{"compound": "splitting of the germanium model compound GeH(GeH3)(OH)-GeH3 at the Ge-Ge bond by the OH⁻ anion in water", "system": "3 additional explicit H₂O, etchant at 1 mol L⁻¹, associative reaction path", "method": "ωB97M-V/C-PCM//B3LYP-D4", "remark": "this method missed its lab check", "Gibbs energy of the reactant complex relative to the separated reactants (25 °C) [kJ/mol]": 12.2, "Gibbs energy of the first transition state relative to the separated reactants (Ge-O forms and H transfer, 25 °C) [kJ/mol]": 32.5, "Gibbs energy of the first intermediate relative to the separated reactants (adduct, 25 °C) [kJ/mol]": 21.8, "Gibbs energy of the second transition state relative to the separated reactants (Ge-Ge breaks, 25 °C) [kJ/mol]": 53.7, "Gibbs energy of the second intermediate relative to the separated reactants (with the bond broken and a new group on the center, 25 °C) [kJ/mol]": 43.3, "Gibbs energy of the third transition state relative to the separated reactants (H transfer, 25 °C) [kJ/mol]": 70.1}
{"compound": "the aqueous cleavage of the Si-H bond of Si(OSiH3)3-H (a cluster model of silicon's native oxide) by water (helped by HF)", "system": "3 further explicit waters, etchant at 1 mol/L, associative path", "method": "r²SCAN-D4/SMD//B3LYP-D4", "remark": "this method missed its lab check", "Gibbs energy of the reactant complex relative to the separated reactants (25 °C) [kJ/mol]": 31.7, "Gibbs energy of the first transition state relative to the separated reactants (Si-O forms and 2 H transfers, 25 °C) [kJ/mol]": 86.2, "Gibbs energy of the intermediate relative to the separated reactants (adduct, 25 °C) [kJ/mol]": 77.9, "Gibbs energy of the second transition state relative to the separated reactants (Si-H breaks and 2 H transfers, 25 °C) [kJ/mol]": 95.0, "Gibbs energy of the product complex relative to the separated reactants (25 °C) [kJ/mol]": -61.5}
{"compound": "Si(NHSiH3)3-NH2 + N(CH3)4⁺/OH⁻ reaction in water (Si–N cleavage, silicon nitride cluster model)", "system": "explicit solvation by 3 extra waters, 1 molar etchant in preassociated form, associative channel", "method": "LC-ωPBE-D3(BJ)/SMD//B3LYP-D4", "remark": "this method missed its lab check", "Gibbs energy of the reactant complex relative to the separated reactants (25 °C) [kJ/mol]": 23.7, "Gibbs energy of the first transition state relative to the separated reactants (Si-O forms, 25 °C) [kJ/mol]": 50.9, "Gibbs energy of the first intermediate relative to the separated reactants (adduct, 25 °C) [kJ/mol]": 21.2, "Gibbs energy of the second transition state relative to the separated reactants (H transfer, 25 °C) [kJ/mol]": 38.1, "Gibbs energy of the second intermediate relative to the separated reactants (adduct, 25 °C) [kJ/mol]": 9.0, "Gibbs energy of the third transition state relative to the separated reactants (Si-N breaks, 25 °C) [kJ/mol]": 11.9}
{"compound": "the aqueous cleavage of the Si-N bond of Si(NH2)3-N(SiH3)2 (a cluster model of silicon nitride) by H2O2 (keeping its O-O bond)", "system": "3 further explicit waters, etchant at 1 mol/L", "method": "LC-ωPBE-D3(BJ)/SMD//B3LYP-D4", "remark": "this method missed its lab check", "Gibbs energy of the reactant complex relative to the separated reactants (25 °C) [kJ/mol]": 13.1, "Gibbs energy of the product complex relative to the separated reactants (25 °C) [kJ/mol]": -20.0}
{"compound": "nucleophilic cleavage of the Ge–O bond in Ge(OH)3-OH by aqueous F⁻", "system": "3 additional explicit H₂O, etchant at 1 mol L⁻¹, associative reaction path", "method": "PBE0-D3(BJ)/SMD//B3LYP-D4", "remark": "this method missed its lab check", "Gibbs energy of the reactant complex relative to the separated reactants (25 °C) [kJ/mol]": 11.5, "Gibbs energy of the first transition state relative to the separated reactants (Ge-F forms, 25 °C) [kJ/mol]": 28.7, "Gibbs energy of the first intermediate relative to the separated reactants (adduct, 25 °C) [kJ/mol]": 15.0, "Gibbs energy of the second intermediate relative to the separated reactants (adduct, 25 °C) [kJ/mol]": 66.6, "Gibbs energy of the third transition state relative to the separated reactants (Ge-O breaks and H transfer, 25 °C) [kJ/mol]": 66.5, "Gibbs energy of the product complex relative to the separated reactants (25 °C) [kJ/mol]": 14.2}
{"compound": "Si–N bond cleavage by aqueous NH2O⁻ in the silicon nitride cluster model SiF3-NHSiH3", "system": "3 additional explicit H₂O, etchant at 1 mol L⁻¹, associative reaction path", "method": "DLPNO-CCSD(T)/CBS//B3LYP-D4 plus ωB97M-V/SMD solvation", "remark": "this method missed its lab check", "Gibbs energy of the reactant complex relative to the separated reactants (25 °C) [kJ/mol]": -1.3, "Gibbs energy of the first transition state relative to the separated reactants (Si-N forms and H transfer, 25 °C) [kJ/mol]": 18.8, "Gibbs energy of the first intermediate relative to the separated reactants (adduct, 25 °C) [kJ/mol]": -43.4, "Gibbs energy of the second transition state relative to the separated reactants (Si-O forms and Si-N breaks, 25 °C) [kJ/mol]": -13.2, "Gibbs energy of the second intermediate relative to the separated reactants (adduct, 25 °C) [kJ/mol]": -66.3, "Gibbs energy of the third transition state relative to the separated reactants (Si-O forms, 25 °C) [kJ/mol]": -22.1}
{"compound": "H3PO4-induced Si–F bond rupture in SiF3-F in aqueous media", "system": "3 additional explicit H₂O, etchant at 1 mol L⁻¹, associative reaction path", "method": "LC-ωPBE-D3(BJ)/SMD//B3LYP-D4", "remark": "this method missed its lab check", "Gibbs energy of the reactant complex relative to the separated reactants (25 °C) [kJ/mol]": 33.7, "Gibbs energy of the first transition state relative to the separated reactants (Si-O forms and H transfer, 25 °C) [kJ/mol]": 39.6, "Gibbs energy of the first intermediate relative to the separated reactants (adduct, 25 °C) [kJ/mol]": -12.6, "Gibbs energy of the second transition state relative to the separated reactants (Si-O forms, 25 °C) [kJ/mol]": 5.0, "Gibbs energy of the second intermediate relative to the separated reactants (adduct, 25 °C) [kJ/mol]": -21.6, "Gibbs energy of the third transition state relative to the separated reactants (Si-F breaks and H transfer, 25 °C) [kJ/mol]": 33.4}
{"compound": "Sn-N bond-breaking reaction in wet etching of an oxidized tin nitride surface (modeled as the cluster Sn(OH)3-NHSn(OH)3) by aqueous OH⁻", "system": "3 more waters included explicitly, 1 mol dm⁻³ etchant, proceeds by hydrolysis", "method": "LC-ωPBE-D3(BJ)/SMD//B3LYP-D4", "remark": "this method missed its lab check; includes the metal's uptake of water; the metal may hold too few waters; forms with a further bridge, which can be much lower, were left out", "Gibbs energy of the reactant complex relative to the separated reactants (25 °C) [kJ/mol]": -128.1, "Gibbs energy of the transition state relative to the separated reactants (Sn-N breaks, 25 °C) [kJ/mol]": -73.8, "Gibbs energy of the product complex relative to the separated reactants (25 °C) [kJ/mol]": -127.1}
{"compound": "the aqueous cleavage of the Si-O bond of Si(OH)3-OC2H5 (a cluster model of deposited SiO2) by acid hydrolysis with H3O⁺", "system": "3 further explicit waters, etchant at 1 mol/L, associative path", "method": "LC-ωPBE-D3(BJ)/SMD//B3LYP-D4", "remark": "this method missed its lab check; probably too high, as the hydronium must stay beside the bond", "Gibbs energy of the reactant complex relative to the separated reactants (25 °C) [kJ/mol]": 31.0, "Gibbs energy of the first transition state relative to the separated reactants (Si-O forms and H transfer, 25 °C) [kJ/mol]": 71.4, "Gibbs energy of the intermediate relative to the separated reactants (adduct, 25 °C) [kJ/mol]": 60.3, "Gibbs energy of the second transition state relative to the separated reactants (Si-O breaks and H transfer, 25 °C) [kJ/mol]": 69.4, "Gibbs energy of the product complex relative to the separated reactants (25 °C) [kJ/mol]": 28.5}
{"compound": "aqueous reaction in which H2O2 oxidizes the germanium cluster model GeH(GeH3)2-H at its Ge–H bond", "system": "no further explicit waters, etchant at 1 mol/L, one-step oxidation", "method": "LC-ωPBE-D3(BJ)/SMD//B3LYP-D4", "remark": "this method missed its lab check", "Gibbs energy of the reactant complex relative to the separated reactants (25 °C) [kJ/mol]": 23.8, "Gibbs energy of the product complex relative to the separated reactants (25 °C) [kJ/mol]": -340.9}
{"compound": "aqueous Si-O scission with OH⁻ as the etching species (Si(OH)3-OSi(OH)3 cluster for SiO2)", "system": "2 additional explicit H₂O, etchant at 1 mol L⁻¹, associative reaction path", "method": "ωB97M-V/C-PCM//B3LYP-D4", "remark": "this method missed its lab check", "Gibbs energy of the reactant complex relative to the separated reactants (25 °C) [kJ/mol]": -47.9, "Gibbs energy of the first transition state relative to the separated reactants (Si-O forms and H transfer, 25 °C) [kJ/mol]": -3.1, "Gibbs energy of the intermediate relative to the separated reactants (adduct, 25 °C) [kJ/mol]": -23.4, "Gibbs energy of the second transition state relative to the separated reactants (Si-O breaks, 25 °C) [kJ/mol]": -6.4, "Gibbs energy of the product complex relative to the separated reactants (25 °C) [kJ/mol]": -39.5}
{"compound": "aqueous cleavage of the Sn-O bond of Sn(OH)3-OSi(OH)3 (a cluster model of a silicate of Sn) by acid hydrolysis with H3O⁺", "system": "3 more waters included explicitly, 1 mol dm⁻³ etchant, proceeds by hydrolysis", "method": "ωB97M-V/C-PCM//B3LYP-D4", "remark": "this method missed its lab check; includes the metal's uptake of water; the metal may hold too few waters; forms with a further bridge, which can be much lower, were left out", "Gibbs energy of the reactant complex relative to the separated reactants (25 °C) [kJ/mol]": -51.8, "Gibbs energy of the transition state relative to the separated reactants (Sn-O breaks, 25 °C) [kJ/mol]": 5.9, "Gibbs energy of the product complex relative to the separated reactants (25 °C) [kJ/mol]": -3.4}